DFT results

Ca₈P₅Se in I-4, tetragonal by r²SCAN → cell volume per atom 24 A^3/atom